{"formula": "α-cristobalite SiO2(101) with 4.9 single silanols per nm²", "case": "surface O atom (bonded to H and Si, and to In of the adsorbate; donating an H bond to O; 0.3 Å below the adsorbate-free surface's top heavy atom) beside intact adsorbed InMe2Cl, coverage 0.61 per nm²", "xc": "r2SCAN on r2SCAN+rVV10 geometries", "atoms-in-molecules (AIM) charge on O in the ground state [e]": -1.49, "final-state partial charge on O from Bader analysis, including the charge of the core hole [e]": -0.90}
{"formula": "hydroxylated monoclinic HfO2(-111), with 2.3 terminal OH and 2.3 bridging OH per nm²", "case": "surface O atom (bonded to Hf, and to Hf of the adsorbate; accepting an H bond from O; level with the adsorbate-free surface's top heavy atom) beside the adsorbed product of the step O-Hf(NEtMe)3* + O → O-Hf(NEtMe)2(NMeCHMe)* + OH (earlier: Hf(NEtMe)4 binds at O-H and loses NEtMe as HNEtMe), coverage 0.76 per nm²", "xc": "r2SCAN on r2SCAN+rVV10 geometries", "remark": "the product may have lower forms", "atoms-in-molecules (AIM) charge on O in the ground state [e]": -1.24, "final-state partial charge on O from Bader analysis, including the charge of the core hole [e]": -0.75}
{"formula": "hydroxylated wurtzite ZnO(0001) with a bridging OH density of 5.6 × 10¹⁴ cm⁻²", "case": "O atom (in C5H13InNO; bonded to H and In, and to Zn of the surface; accepting an H bond from O) of the adsorbed product of the step O-InMe(dmp)* + H2O → O-In(OH)(dmp)* + CH4 (earlier: InMe2(dmp) binds at O-H and loses Me as CH4; dmp = 3-dimethylaminopropyl), coverage 0.92 per nm²", "xc": "r2SCAN on r2SCAN+rVV10 geometries", "remark": "the slab has an unscreened polarization field; the product may have lower forms", "atoms-in-molecules (AIM) charge on O in the ground state [e]": -1.29, "final-state partial charge on O from Bader analysis, including the charge of the core hole [e]": -0.81, "Bader electrons gained by the adsorbate upon core-hole creation (overestimates the charge transfer)": 0.25}
{"formula": "hydroxylated hexagonal La2O3(0001) with a surface OH concentration of 10.0 × 10¹⁴ cm⁻²", "case": "surface O atom (bonded to H and La, and to Hf of the adsorbate; donating an H bond to O; 0.2 Å above the adsorbate-free surface's top heavy atom) beside the adsorbed product of the step O-Hf(C5H5)(NMe2)2* + H2O → O-Hf(C5H5)(NMe2)(OH)* + HNMe2 (earlier: HfCp(NMe2)3 binds at O-H and loses NMe2 as HNMe2), coverage 0.83 per nm²", "xc": "r2SCAN on r2SCAN+rVV10 geometries", "remark": "one of several forms of this termination; the surface is metastable, as it has a lower form; the product may have lower forms; a little less sure, as it converged slowly", "final-state partial charge on O from Bader analysis, including the charge of the core hole [e]": -0.85}
{"formula": "cubic Sc2O3", "sg": "Ia-3", "case": "F on O's site next to F on O's site, charge -2", "xc": "r2SCAN", "remark": "leaves out electrons in basins with no nucleus", "O Bader charge (one atom, 2.9 Å from the defect center) [e]": -1.35, "O Bader charge (one atom, 3.0 Å from the defect center) [e]": -1.39, "Sc Bader charge (one atom, 3.1 Å from the defect center) [e]": 1.83, "O Bader charge (one atom, 3.2 Å from the defect center) [e]": -1.40, "Sc Bader charge (one atom, 3.6 Å from the defect center) [e]": 2.08, "Sc Bader charge (one atom, 3.9 Å from the defect center) [e]": 1.40}
{"formula": "hydroxylated anatase TiO2(001), with 4.7 terminal OH per nm²", "case": "surface O atom (bonded to H and Ti, and to Al of the adsorbate; donating an H bond to O; 0.1 Å below the adsorbate-free surface's top heavy atom) beside the adsorbed product of the step O-H* + AlMe2(OiPr) → O-AlMe(OiPr)* + CH4, coverage 0.78 per nm²", "xc": "r2SCAN on r2SCAN+rVV10 geometries", "remark": "the real surface's full reconstruction is left out; the product may have lower forms", "atoms-in-molecules (AIM) charge on O in the ground state [e]": -1.41, "final-state partial charge on O from Bader analysis, including the charge of the core hole [e]": -0.89}
{"formula": "clean (100)-oriented MgO surface", "case": "O atom (bonded to C, and to Mg of the surface; one of 2 alike) of intact adsorbed CoCp(CO)2, coverage 0.71 per nm²", "xc": "r2SCAN on r2SCAN+rVV10 geometries", "atoms-in-molecules (AIM) charge on O in the ground state [e]": -1.20}
{"formula": "bare Ir(111)", "case": "O atom (in C2CoNO3; bonded to N) of reacted Co(CO)3(NO) (split into C2CoNO3 (on Ir) and CO (on Ir)), coverage 0.98 per nm²", "xc": "r2SCAN on r2SCAN+rVV10 geometries", "remark": "other products may be lower", "atoms-in-molecules (AIM) charge on O in the ground state [e]": -0.47, "final-state partial charge on O from Bader analysis, including the charge of the core hole [e]": -0.46, "Bader electrons gained by the adsorbate upon core-hole creation (overestimates the charge transfer)": 0.98}
{"formula": "quartz-type GeO2", "case": "F-for-O substitution paired with a Hf-for-Ge substitution (F_O–Hf_Ge), charge +1, atom: O with 1 Ge at 1.74 Å and 1 Hf at 1.89 Å, 1.9 Å from the defect", "xc": "r2SCAN", "QTAIM atomic charge of O in the ground state [e]": -1.24, "change in O Bader charge relative to the perfect crystal [e]": 0.02}
{"formula": "monoclinic O2Zr", "case": "Sc-for-Zr substitution paired with the O vacancy (Sc_Zr–V_O), charge -1, on the O site with 4 Zr at 2.15 to 2.27 Å, atom: O with 2 Zr at 2.03 to 2.12 Å and 1 Sc at 2.05 Å, 2.0 Å from the defect", "xc": "r2SCAN", "remark": "the vacancy's electrons may be shared out unevenly", "QTAIM atomic charge of O in the ground state [e]": -1.29, "change in O Bader charge relative to the perfect crystal [e]": 0.01}
{"formula": "tetragonal O3SrTi", "case": "Al-for-Ti substitution paired with a F-for-O substitution (Al_Ti–F_O), charge 0, on the O site with 2 Ti at 1.96 Å and 4 Sr at 2.76 Å", "xc": "r2SCAN", "O Bader charge (one atom, 4.8 Å from the defect center) [e]": -1.29, "O Bader charge (one atom, 5.0 Å from the defect center) [e]": -1.27}
{"formula": "beta-Ga2O3", "case": "Ca-for-Ga substitution paired with a Sn-for-Ga substitution (Ca_Ga–Sn_Ga), charge 0, on the Ga site with 6 O at 1.94 to 2.07 Å", "xc": "r2SCAN", "O Bader charge (one atom, 3.3 Å from the defect center) [e]": -1.30, "O Bader charge averaged over 3 atoms located 3.4 Å from the center of the defect [e]": -1.32, "Ga Bader charge averaged over 2 atoms located 4.1 Å from the center of the defect [e]": 2.00}